cubic boron nitride, C<sub>N</sub>–V<sub>B</sub> complex, charge -1, spin 1/2, about Cs symmetry, nucleus: N with 3 B at 1.50 to 1.52 Å, with the most spin, mean of 2 alike
functional: DFT-HSE06
isotropic part of the nitrogen-14 hyperfine tensor: 46.5 MHz
dipolar hyperfine coupling T of ¹⁴N (A∥ = A<sub>iso</sub> + 2T): 23.7 MHz
e²Qq/h (¹⁴N): 1.00 MHz
η: 0.24
Voronoi spin population of the atom: 0.440 electrons
integrated s spin density inside the atomic PAW sphere: 0.022 electrons

α-gallium mononitride, Rh<sub>Ga</sub> center, charge 0, spin 1, about C3v symmetry, nucleus: N with 3 Ga at 1.92 to 1.95 Å and 1 Rh at 2.07 Å, 2.07 Å from the atom with the most spin, mean of 3 alike
functional: DD-PBE0 on HSE06 geometries
isotropic part of the nitrogen-14 hyperfine tensor: 12.2 MHz
dipolar hyperfine coupling T of ¹⁴N (A∥ = A<sub>iso</sub> + 2T): 3.40 MHz
e²Qq/h (¹⁴N): 0.51 MHz
Voronoi spin population of the atom: 0.185 electrons

2H-aluminium nitride, S<sub>N</sub>–Ti<sub>Al</sub> complex, charge +1, spin 1/2, about Cs symmetry, nucleus: N with 3 Al at 1.88 to 1.91 Å and 1 Ti at 1.91 Å, 1.91 Å from the atom with the most spin
functional: DFT-HSE06
isotropic part of the nitrogen-14 hyperfine tensor: -2.93 MHz
dipolar hyperfine coupling T of ¹⁴N (A∥ = A<sub>iso</sub> + 2T): 0.26 MHz
e²Qq/h (¹⁴N): -1.23 MHz
η: 0.28
Voronoi spin population of the atom: -0.011 electrons
integrated s spin density inside the atomic PAW sphere: -0.001 electrons